Formula & System & Functional & Remark & Result \\
\hline
the reaction H2O* → OH* + H* on Mo(110) precovered with 2.3 (EtCp) per nm² & 1.75 nm² cell & optB88-vdW//rev-vdW-DF2 & not checked against measurements & reaction energy (each species adsorbed separately) -1.58 eV \\
InN(0001):H & reaction SiH2Cl2(g) + H* → SiH2Cl* + HCl(g) (exchange with a surface group; the molecule's Cl atom bonds to the surface group's H atom, and the rest of the molecule stays on the surface) at a surface In atom, 75% H coverage of the top-layer atoms, lateral cell area 1.30 nm² & HSE06-D3(BJ)//r2SCAN+rVV10 & not checked against measurements; other bonds change too & reaction energy (from the separated reactants to the separated products) 0.31 eV; reaction energy (from the separated reactants to the adsorbed products, before desorption) -0.52 eV; desorption energy of the gaseous product 0.83 eV \\
surface reaction H2O(ads) → OH(ads) + H(ads) on Cp-covered Rh(111) (1.9 Cp nm⁻²) & surface cell area 1.57 nm² & rev-vdW-DF2 & not checked against measurements & reaction energy (each species adsorbed separately) -0.10 eV \\
reaction W(cyclo[CCHCHCHCHCH])* → W* + cyclo[CCHCHCHCHCH]* on Si-terminated tetragonal WSi2(112) precovered with 14.5 Si per nm² & surface cell area 1.24 nm² & RPBE//rev-vdW-DF2 & this method puts whole depositions too far uphill; the surface itself rearranges; the layer rearranges into a higher form than its reference, and a lower one may exist; an adsorbed state may be short-lived; the layer rearranges into a lower form than its reference; the search may have missed a lower arrangement of the layer & reaction energy (each species adsorbed separately) -0.63 eV \\
dissociation of adsorbed SiClOCH3 into adsorbed SiOCH3 and adsorbed Cl on the Si-terminated (021) surface of ZrSi2 (c < a < b setting) & - & r2SCAN+rVV10//rev-vdW-DF2 & not checked against measurements & reaction energy (each species adsorbed separately) -0.76 eV \\
hydroxylated (0001) surface of α-Al2O3 with a bridging OH density of 15.3 nm⁻² & reaction O-H* + O-MoCl4* → (O)2MoCl3* + HCl (later ligand exchange; following O-H* + MoCl5 → O-MoCl4* + HCl; the grafted Mo is bonded to one O of the surface), 1.37 nm² surface cell & rev-vdW-DF2//r2SCAN+rVV10 & not checked against measurements & reaction energy (to the separated products, at the best site found) 0.33 eV \\
reaction Al(N(CH3)2)(iPr-amd)* → Al(iPr-amd)* + N(CH3)2* on Al/Cu-terminated θ-CuAl2(101) & iPr-amd: N,N'-diisopropylacetamidinate & rev-vdW-DF2 & this method puts whole depositions too far uphill & reaction energy (each species adsorbed separately) 0.43 eV \\
splitting of CCHCCH(O)CH2CH2CC* into co-products CCCH2CH2CH(C)O* and CHC* on the (100) face of iridium & - & rev-vdW-DF2 & not checked against measurements & reaction energy (each species adsorbed separately) 0.02 eV \\
the reaction Hf(N(CH3)2)3(NH3)* → Hf(N(CH3)2)3* + NH3* on Hf/N-terminated HfN(100) & - & r2SCAN+rVV10//rev-vdW-DF2 & this method puts whole depositions too far uphill & reaction energy (each species adsorbed separately) -0.58 eV \\
the reaction CHC* → C2* + H* on Al-terminated Ni2Al3(10-11) & - & RPBE//rev-vdW-DF2 & not checked against measurements & reaction energy (each species adsorbed separately) 0.44 eV \\
bare (110) facet of GaP & etch step (*P)2(*PH)GaF → the surface without it + GaF(g) (GaF leaving; once the site has reacted with 1 HF), 1.25 nm² surface cell & r2SCAN+rVV10 & not checked against measurements; it's only for a move to another site & reaction energy (to the adsorbed products, before desorption) 1.98 eV \\
*CH3C(O)O → *CH2C(O)O + *H over Pt(111) & - & r2SCAN+rVV10//rev-vdW-DF2 & not checked against measurements & reaction energy (each species adsorbed separately) 0.40 eV \\
splitting of surface-bound SiHCl3 into adsorbed SiHCl2 and one chlorine adatom on the silicon-terminated (10-12) face of TaSi2 precovered with 6.5 iodine atoms per square nanometer & surface cell area 1.53 nm² & rev-vdW-DF2 & not checked against measurements; the surface itself rearranges; an adsorbed state may be short-lived; the layer rearranges into a higher form than its reference, and a lower one may exist; the search may have missed a lower arrangement of the layer & reaction energy (each species adsorbed separately) 1.13 eV \\
the reaction MoOBr* → MoBr* + O* on Si-terminated Mo5Si3(110) & - & rev-vdW-DF2 & this method puts whole depositions too far uphill & reaction energy (each species adsorbed separately) -0.12 eV \\
the reaction Rh(Me-amd)(CO)* → Rh(Me-amd)* + CO* on Si-terminated MnP-type RhSi(011) (axes b < a < c) precovered with 15.2 Si per nm² & 1.58 nm² cell, Me-amd: N,N'-dimethylacetamidinate & RPBE//rev-vdW-DF2 & this method puts whole depositions too far uphill; the surface itself rearranges; an adsorbed state may be short-lived & reaction energy (each species adsorbed separately) 0.73 eV \\
the reaction CH3CH(CH3)NCCH3* → CH3CH(CH2)NCCH3* + H* on Co/Si-terminated CoSi2(110) & - & rev-vdW-DF2 & not checked against measurements & reaction energy (each species adsorbed separately) 0.25 eV \\
reaction Ta(NH2)Cp(CO)2* → TaCp(CO)2* + NH2* on N-terminated ε-TaN(10-11) & - & r2SCAN+rVV10//rev-vdW-DF2 & this method puts whole depositions too far uphill; a pose with a barely broken bond is lower & reaction energy (each species adsorbed separately) -0.71 eV \\
reaction Ni(CH3N(CH3)CH2C(CH3)O)* → Ni* + CH3N(CH3)CH2C(CH3)O* on Ni/Si-terminated NiSi(010) (axes b < a < c) & - & r2SCAN+rVV10//rev-vdW-DF2 & this method puts whole depositions too far uphill & reaction energy (each species adsorbed separately) -0.26 eV \\
Ge(100)-2×1 with the dangling bond of every dimer atom saturated by one H & etch step (*Ge)2(*GeH)Ge• + FNO(g) → (*Ge)2(*GeH)GeF + NO(g) (the dangling bond taking F from FNO), 1.28 nm² surface cell & r2SCAN+rVV10 & not checked against measurements & reaction energy (from the separated reactants to the separated products) -1.92 eV; reaction energy (from the separated reactants to the adsorbed products, before desorption) -2.17 eV; desorption energy of the gaseous product 0.25 eV \\
reaction MoH2(NH3)Cp2* → MoH2Cp2* + NH3* on Mo/N-terminated β-Mo2N(001) & - & rev-vdW-DF2 & this method puts whole depositions too far uphill; an adsorbate's ring lies on the surface, and has nearly left its metal; the program warned about an electronic state & reaction energy (each species adsorbed separately) -0.74 eV \\
the reaction Ru(chd)(CO)3* → Ru(cyclo[CH2CHCHCHCHCH])(CO)3* + H* on Ru(10-11) & chd: 1,3-cyclohexadiene & r2SCAN+rVV10//rev-vdW-DF2 & this method puts whole depositions too far uphill; an adsorbate's ring lies on the surface, and has nearly left its metal & reaction energy (each species adsorbed separately) -0.91 eV \\
reaction Zr(N(CH3)2)3(Cp)* → Zr(N(CH3)2)3* + (Cp)* on Al-terminated D023-ZrAl3(110) & - & rev-vdW-DF2 & this method puts whole depositions too far uphill & reaction energy (each species adsorbed separately) -0.72 eV \\
a-SiO2 with 4.1 OH/nm² & reaction O-H* + O-Sb(OEt)2* → (O)2Sb(OEt)* + EtOH (later ligand exchange; following O-H* + Sb(OEt)3 → O-Sb(OEt)2* + EtOH; the grafted Sb is bonded to one O of the surface), 1.45 nm² surface cell & HSE06-D3(BJ)//r2SCAN+rVV10 & not checked against measurements; one patch of a glass that a learned potential made & reaction energy (to the separated products) 0.80 eV; reaction energy (to the adsorbed products, before desorption) 0.66 eV; desorption energy of the gaseous product 0.14 eV \\
BPSG (Si28B6P4O75 model, Si:B:P = 14:3:2) & reaction P-O + CH3OH → P-OCH3 + H-O of one molecule with one P-O bond, for one 1.59 Å bond taken as typical, with O (linking 1 P and 1 Si at 129°) displaced from the attacked P (4-fold coordinated by O) & r2SCAN on r2SCAN+rVV10 geometries & the same calculation in r2SCAN+rVV10 missed its lab check on reaction energies; the glass is a bond-switching model & reaction energy (from the free gas and the empty glass, negative if favourable) 0.39 eV \\